Calculated properties

Task: estimate the r²SCAN result for a random alloy of ZnS0.923O0.077 (F-43m).
Answer: mixing energy 23.1 meV/atom, interaction parameter 0.651 eV per shared site, density 4.24 g/cm³ and volume above Vegard's law -0.2 %

Task: estimate the r²SCAN with HSE06 band edges result for an O vacancy (VO) in rock-salt SrO (Fm-3m, #225) (remark: further charges may be stable).
Answer: transition level above valence band (+2/+1) 2.20 eV, transition level below conduction band (+2/+1) 2.60 eV, transition level above valence band (+1/0) 3.94 eV and transition level below conduction band (+1/0) 0.86 eV